[r²SCAN] PtCo2 in Immm: asymmetry parameter of the electric field gradient at Co = 0.08, principal component of the electric field gradient at the platinum site = -10.5 ×10²¹ V/m², asymmetry parameter of the electric field gradient at Pt = 0.89
[r²SCAN+rVV10] Y2CaP in R-3m: asymmetry parameter of the electric field gradient at Ca = 0.00, asymmetry parameter of the electric field gradient at Y = 0.00, asymmetry parameter of the electric field gradient at P = 0.00
[r²SCAN] LiAuCl4 in C2/c: asymmetry parameter of the electric field gradient at Li = 0.24, principal component of the electric field gradient at the gold site = 1.55 ×10²¹ V/m², asymmetry parameter of the electric field gradient at Au = 0.46
[r²SCAN] PdPtSi in P-62m: asymmetry parameter of the electric field gradient at Pd = 0.37, principal component of the electric field gradient at the platinum site = -1.32 ×10²¹ V/m², asymmetry parameter of the electric field gradient at Pt = 0.05
[r²SCAN] Ir2TaSc in Pm: asymmetry parameter of the electric field gradient at Ta = 0.50
[r²SCAN] Pt3Rh2Ta3 in Immm: asymmetry parameter of the electric field gradient at Rh = 0.43
[r²SCAN] La2Pt6AlB in I4mm: asymmetry parameter of the electric field gradient at La = 0.06
[r²SCAN] Au6La2Si3 in P-62m: asymmetry parameter of the electric field gradient at Si = 0.08
[r²SCAN+rVV10] AgSbTeSe in Cm, Mössbauer signal from 121Sb nuclei: asymmetry parameter of the electric field gradient at Sb = 0.05
[r²SCAN] PdIr2V in Amm2: asymmetry parameter of the electric field gradient at Pd = 0.50
[r²SCAN+rVV10] MnAu2(CN)8·8H2O in P-1: asymmetry parameter of the electric field gradient at Mn = 0.25
[r²SCAN+rVV10] Bi4AuRh in C2/c: asymmetry parameter of the electric field gradient at Rh = 0.17, principal component of the electric field gradient at the gold site = -16.2 ×10²¹ V/m², asymmetry parameter of the electric field gradient at Au = 0.88, absolute value of the nuclear quadrupole coupling constant of gold = 214 MHz, Au NQR frequency ν_NQR (highest line) = 120 MHz
[r²SCAN+rVV10] Tl2AuTaS4 in Fddd: asymmetry parameter of the electric field gradient at Ta = 0.52, Ta NQR frequency ν_NQR (highest line) = 22.6 MHz
[r²SCAN] Rh3Pd2Pt4 in C2/m: asymmetry parameter of the electric field gradient at Pd = 0.21
[r²SCAN] AlIr5Sc2Si2 in P4/mbm: asymmetry parameter of the electric field gradient at Si = 0.18
[r²SCAN] Al2La5Ge in I4/mcm: asymmetry parameter of the electric field gradient at Al = 0.33
[r²SCAN] CdIrLa in Cmcm: asymmetry parameter of the electric field gradient at La = 0.52, principal component of the electric field gradient at the iridium site = 24.2 ×10²¹ V/m², asymmetry parameter of the electric field gradient at Ir = 0.80
[r²SCAN] Gd3Mg2Au3Al in Amm2: asymmetry parameter of the electric field gradient at Al = 0.06
[r²SCAN] Ir5Rh2Ni2 in C2/m: asymmetry parameter of the electric field gradient at Ni = 0.35
[r²SCAN] Cs4KHg3F12 in Im-3m: asymmetry parameter of the electric field gradient at Hg = 0.00, absolute value of the nuclear quadrupole coupling constant of mercury = 129 MHz, Hg NQR frequency ν_NQR (highest line) = 64.5 MHz
[r²SCAN] NbAu8Al2 in C2/m: asymmetry parameter of the electric field gradient at Nb = 0.23
[r²SCAN] Zn4PtPdTi2 in P-4m2: asymmetry parameter of the electric field gradient at Pt = 0.00
[r²SCAN] Al4Au3Ca2Si2 in Cmmm: asymmetry parameter of the electric field gradient at Si = 0.28
[r²SCAN] Pt2Rh2Ru in Immm: asymmetry parameter of the electric field gradient at Ru = 0.10, principal component of the electric field gradient at the platinum site = 3.79 ×10²¹ V/m², asymmetry parameter of the electric field gradient at Pt = 0.92